Simulation summary

Q: What does r2SCAN give for PbCrIO6 in P312, trigonal?
A: The net magnetization is 0.0 μ_B/atom.

Q: What does r2SCAN+U give for the thallium calcium iron fluoride Tl2CaFe3F12 in C2/m, monoclinic?
A: The net magnetization is 0.2 μ_B/atom.

Task: estimate the r2SCAN result for the Ca-Sc-Ni compound CaSc2Ni9 in R-3m, rhombohedral.
Answer: net magnetization 0.2 μ_B/atom

Q: What does r2SCAN+U give for the sodium barium neptunium chloride Na2BaNpCl8 in P2/m, monoclinic?
A: The net magnetization is 0.2 μ_B/atom.